Q: What does PBEsol give for Ni2RhFe (F-43m) (cell parameters taken from FeCoNi2)?
A: The calculated band gap is 0.00 eV.

Task: estimate the PBE result for In2NSb (R3m) (remark: doubtful).
Answer: mean Fermi velocity 4.901 10⁵ m/s, Drude plasma energy (along c) 2.605 eV and resistivity times mean free path, ρλ (along c) 37.22 10⁻¹⁶ Ω m²

Q: What does r2SCAN give for SnPbTe2 (P4/mmm) (remark: doubtful: so small a gap may close between the k-points)?
A: The calculated band gap is 0.08 eV.

Task: estimate the HSE06+SOC result for InN.
Answer: calculated smallest direct gap 0.670 eV
Experimentally, it has a band gap of 0.7 eV (approximate).

Task: estimate the GLLB-SC result for Si2As3PO14 (P1) (+2% biaxial strain in the (001) plane).
Answer: hole mass (harmonic mean over directions) 2.705 m_e

Task: estimate the PW91 result for MoTiHfN3 (P3m1).
Answer: volume 10.5 Å³/atom

Task: estimate the PET-OMat-S (machine-learned potential) result for Nb2TaN3 (I4/mmm).
Answer: volume 11.1 Å³/atom

Task: estimate the PBE result for AuSc2NaO4 (C2/m) (uniaxial [100] strain of -2.4%).
Answer: calculated smallest direct gap 2.855 eV